DFT-PBEsol run on Ge3 Ni1 Pt2 Zr3 in Imm2 finished: bulk modulus B0 = 155 GPa
PET-OMAD-S (machine-learned potential) run on (1 0 1) V1 W1 surface in P4/nmm, 8.2 Å film finished: γ_surf = 3.28 J/m²